We ran transition-state theory on r2SCAN+rVV10 on (cyclopentadienyl)trimethoxohafnium adsorbed on a full inhibitor layer of acetic acid (bound by AcOH + OH* → C2H3O2* + H2O; 6.7 per nm²), less one molecule per cell, on a-HfO2 with an OH site density of 6.7 sites/nm² (surface cell area 1.19 nm², p = 10 Pa) (remark: not checked against measurements; one patch of a glass that a learned potential made; with estimated vibrations) and found that its log10 of the equilibrium fractional coverage by the intact molecule at 250 °C, ignoring reactions is -6.6.

When Mo(CO)6 adsorbed on a full inhibitor layer of bis(dimethylamino)dimethylsilane (bound by SiMe2(NMe2)2 → SiC4H12N* + C2H6N*; 1.1 per nm²) on TiN(100) (clean surface) (surface cell area 1.78 nm², p = 10 Pa) is calculated with transition-state theory on r2SCAN+rVV10 (remark: not checked against measurements; with estimated vibrations), the log10 of the equilibrium fractional coverage by the intact molecule at 250 °C, ignoring reactions is -8.7.

When dicarbonyl(cyclopentadienyl)(ethyl)ruthenium adsorbed on a full inhibitor layer of bis(dimethylamino)dimethylsilane (bound by SiMe2(NMe2)2 + H* → SiC4H12N* + C2H7N; 2.1 per nm²), less one molecule per cell, on a-SiO2 with an OH site density of 4.1 sites/nm² (surface cell area 1.45 nm², p = 10 Pa) is calculated with transition-state theory on optB88-vdW//r2SCAN+rVV10 (remark: not checked against measurements; one patch of a glass that a learned potential made; the reference layer relaxed to a lower form; the slab has a lower form; with estimated vibrations), the log10 of the equilibrium fractional coverage by the intact molecule at 250 °C, ignoring reactions is -5.0.

We ran transition-state theory on rev-vdW-DF2//r2SCAN+rVV10 on tetrakis(dimethylamido)hafnium adsorbed on a full inhibitor layer of CF3C2H4SH (bound by CF3C2H4SH → C3H4SF3* + ½ H2; 5.7 per nm²), less one molecule per cell, on bare (0001) face of ruthenium (surface cell area 1.57 nm², p = 10 Pa) (remark: not checked against measurements; the reference layer relaxed to a lower form; with estimated vibrations) and found that its log10 of the equilibrium fractional coverage by the intact molecule at 250 °C, ignoring reactions is -12.0.

When trihydrido(trimethylamine)aluminium adsorbed on a full inhibitor layer of butanethiol (bound by BuSH → C4H9S* + ½ H2; 6.1 per nm²) on bare Cu(111) (1.48 nm² cell, gas at 10 Pa) is calculated with transition-state theory on rev-vdW-DF2//r2SCAN+rVV10 (remark: not checked against measurements; with estimated vibrations), the log10 of the equilibrium fractional coverage by the intact molecule at 250 °C, ignoring reactions is -10.6.

We ran transition-state theory on optB88-vdW//r2SCAN+rVV10 on tetrakis(dimethylamido)hafnium adsorbed on a full inhibitor layer of tris(dimethylamino)(methyl)silane (bound by SiMe(NMe2)3 → SiC5H15N2* + C2H6N*; 1.3 per nm²) on bare (110) face of tungsten (surface cell area 1.48 nm², p = 10 Pa) (remark: not checked against measurements; the inhibitors move aside, over an unknown barrier; with estimated vibrations) and found that its log10 of the equilibrium fractional coverage by the intact molecule at 250 °C, ignoring reactions is -5.7.

When WOCl4 adsorbed on a full inhibitor layer of (dimethylamino)trimethylsilane (bound by SiMe3(NMe2) + H* → SiC3H9* + C2H7N; 2.7 per nm²), less one molecule per cell, on a-Al2O3 with an OH site density of 7.2 sites/nm² (surface cell area 1.11 nm², p = 10 Pa) is calculated with transition-state theory on r2SCAN+rVV10 (remark: not checked against measurements; one patch of a glass that a learned potential made; the adsorbed precursor has a lower state, perhaps behind a barrier; the slab has a lower form; with estimated vibrations), the log10 of the equilibrium fractional coverage by the intact molecule at 400 °C, ignoring reactions is -3.7.

When MoCl5 adsorbed on a full inhibitor layer of butanethiol (bound by BuSH + OH* → C4H9S* + H2O; 3.8 per nm²), less one molecule per cell, on disordered RuO2 layer on Ru(0001), with 3.8 OH per nm² (a model of ruthenium's native oxide) (surface cell area 1.57 nm², p = 10 Pa) is calculated with transition-state theory on optB88-vdW//r2SCAN+rVV10 (remark: not checked against measurements; it binds more strongly between the inhibitors; its electronic state is in doubt; one patch of a glass that a learned potential made; rates may be too high at low temperature; the adsorbed precursor is ionized, so this holds only at about one per cell; the reference layer relaxed to a lower form; with estimated vibrations), the log10 of the equilibrium fractional coverage by the intact molecule at 400 °C, ignoring reactions is -4.6.

We ran transition-state theory on optB88-vdW//r2SCAN+rVV10 on pentakis(dimethylamido)tantalum adsorbed on a full inhibitor layer of bis(dimethylamino)dimethylsilane (bound by SiMe2(NMe2)2 → SiC4H12N* + C2H6N*; 1.3 per nm²) on bare c-TaN(100) (distorted) (surface cell area 1.54 nm², p = 10 Pa) (remark: not checked against measurements; its electronic state is in doubt; the ideal slab's distortion is peculiar to this cell; with estimated vibrations) and found that its log10 of the equilibrium fractional coverage by the intact molecule at 250 °C, ignoring reactions is -6.1.

When HfCl4 adsorbed on a full inhibitor layer of butanethiol (bound by BuSH + NH2* → C4H9S* + NH3; 3.4 per nm²), less one molecule per cell, on Si(100)-(2×1), with one NH2 and one H on each dimer, and every NH2 on the same side of the row (1.18 nm² cell, gas at 10 Pa) is calculated with transition-state theory on ωB97M-V//r2SCAN+rVV10 (remark: not checked against measurements; with estimated vibrations), the log10 of the equilibrium fractional coverage by the intact molecule at 250 °C, ignoring reactions is 0.0.

We ran transition-state theory on r2SCAN+rVV10 on bis(ethylcyclopentadienyl)ruthenium adsorbed on a full inhibitor layer of (dimethylamino)trimethylsilane (bound by SiMe3(NMe2) → SiC3H9* + C2H6N*; 1.1 per nm²) on (110) face of molybdenum with a half monolayer of atomic oxygen adsorbed in threefold hollow positions (2×1 periodicity) (surface cell area 1.82 nm², p = 10 Pa) (remark: not checked against measurements; with estimated vibrations) and found that its log10 of the equilibrium fractional coverage by the intact molecule at 250 °C, ignoring reactions is -6.3.

We ran transition-state theory on optB88-vdW//r2SCAN+rVV10 on MoCl5 adsorbed on a full inhibitor layer of butanal (bound by butanal → C4H7O* + ½ H2; 6.1 per nm²), less one molecule per cell, on bare (0001) face of cobalt (surface cell area 1.47 nm², p = 10 Pa) (remark: not checked against measurements; it binds more strongly between the inhibitors; the adsorbed precursor is ionized, so this holds only at about one per cell; the inhibitors move aside, over an unknown barrier; the reference layer relaxed to a lower form; with estimated vibrations) and found that its log10 of the equilibrium fractional coverage by the intact molecule at 400 °C, ignoring reactions is -3.6.

We ran transition-state theory on r2SCAN+rVV10 on bis(ethylcyclopentadienyl)ruthenium adsorbed on a full inhibitor layer of phenol (bound by phenol → C6H5O* + H*; 1.7 per nm²), less one molecule per cell, on amorphous Si3N4 with 4.3 NH2 and 4.3 NH per nm² (1.16 nm² cell, gas at 10 Pa) (remark: not checked against measurements; one patch of a glass that a learned potential made; the slab has a lower form; with estimated vibrations) and found that its log10 of the equilibrium fractional coverage by the intact molecule at 250 °C, ignoring reactions is -3.6.